Within r²SCAN+rVV10, substitutional P on a Ti site at the C54 TiSi2(001)/bilayer graphene coincidence interface (1 solute per 0.59 nm² of interface area, 1:4 surface unit-cell matching, 0.1° relative rotation, graphene strains -2.8% and -3.4%, a ≤ b ≤ c axis order) (remark: not checked against measurements; an idealized interface, with no sites tried inside the graphene; may depend strongly on the coverage; the fracture surfaces are metastable) is found to have an E_FS^seg, bulk TiSi2 substitutional site to TiSi2 fracture surface (negative if bound) of -3.85 eV.